crystal & space group & theory & remark & formation energy per atom [eV atom⁻¹] \\
\hline
LiLaSn2O6 & Pmm2 & PBE & doubtful: it includes the strain energy of another functional's geometry & -2.06 \\